First-principles data

1. Cd4SeS3 (Pmn21), interstitial C: r²SCAN+rVV10 C binding energy (one added atom) -4.87 eV, V(host + one C atom) − V(host) 15.7 Å^3, net spin moment change of the simulation cell after inserting one carbon atom 2 Bohr magnetons
2. Ti6N (P-31m), interstitial C: r²SCAN C binding energy (one added atom) 1.84 eV, V(host + one C atom) − V(host) 6.0 Å^3, net spin moment change of the simulation cell after inserting one carbon atom 0.00 Bohr magnetons
3. HfNTa (P4/nmm, #129), carbon in an interstitial position (Cᵢ): r²SCAN C binding energy (one added atom) 0.36 eV, V(host + one C atom) − V(host) 5.4 Å^3, net spin moment change of the simulation cell after inserting one carbon atom 0.00 Bohr magnetons
4. Ba2Fe6O11 (Pnnm), interstitial C: r²SCAN+U (remark: with one O atom pushed out of its site) C binding energy (one added atom) -3.10 eV, V(host + one C atom) − V(host) 10.8 Å^3
5. C₂Hf₈O (C2/m, #12), carbon self-interstitial (Cᵢ): r²SCAN C binding energy (one added atom) 1.41 eV, V(host + one C atom) − V(host) 3.0 Å^3, net spin moment change of the simulation cell after inserting one carbon atom 0.00 Bohr magnetons
6. α-NiS (P63/mmc), interstitial C: r²SCAN C binding energy (one added atom) -4.31 eV, V(host + one C atom) − V(host) 12.3 Å^3, net spin moment change of the simulation cell after inserting one carbon atom 0.00 Bohr magnetons
7. Ca₃GaPt₃ (Cmcm, #63), carbon in an interstitial position (Cᵢ): r²SCAN C binding energy (one added atom) -2.05 eV, V(host + one C atom) − V(host) 4.3 Å^3, net spin moment change of the simulation cell after inserting one carbon atom 0.00 Bohr magnetons
8. Hf4CO (P21/c), interstitial C: r²SCAN C binding energy (one added atom) 1.54 eV, V(host + one C atom) − V(host) 2.6 Å^3, net spin moment change of the simulation cell after inserting one carbon atom 0.00 Bohr magnetons
9. Sb₂Sc₃Te (Immm, #71), carbon in an interstitial position (Cᵢ): r²SCAN+rVV10 C binding energy (one added atom) -2.22 eV, V(host + one C atom) − V(host) 16.8 Å^3, net spin moment change of the simulation cell after inserting one carbon atom 0.00 Bohr magnetons
10. GaZn (Cmcm, #63), carbon in an interstitial position (Cᵢ): r²SCAN (remark: for that concentration alone) C binding energy (one added atom) -2.92 eV
11. GeS₄Si (I4̄, #82), carbon in an interstitial position (Cᵢ): r²SCAN (remark: with one S atom pushed out of its site, with the framework broken) C binding energy (one added atom) -2.89 eV
12. CoNi₃Si₄ (P2₁/m, #11), carbon in an interstitial position (Cᵢ): r²SCAN C binding energy (one added atom) -2.77 eV, V(host + one C atom) − V(host) 8.2 Å^3, net spin moment change of the simulation cell after inserting one carbon atom 0.00 Bohr magnetons